amorphous SiO₂ with 4.1 OH per 100 Å² of surface, reaction O-[C5H10F3Si]* + Ru(EtCp)2 → O-Ru(EtCp)* + [C5H10F3Si]EtCp (Ru(EtCp)2 = bis(ethylcyclopentadienyl)ruthenium) at a full inhibitor layer of (dimethylamino)dimethyl(3,3,3-trifluoropropyl)silane (bound by SiMe2(C2H4CF3)(NMe2) + H* → SiC5H10F3* + C2H7N; 2.1 per nm²), less one molecule per cell,, 1.45 nm² cell by r2SCAN+rVV10 (remark: an unconfirmed saddle; one patch of a glass that a learned potential made; the slab has a lower form) → Bader net atomic charge of the reacting O at the saddle point -1.57 e, Bader net atomic charge of the reacting Si at the saddle point 2.91 e, Bader net atomic charge of the reacting Ru at the saddle point 0.81 e, Bader net atomic charge of the reacting C at the saddle point -0.60 e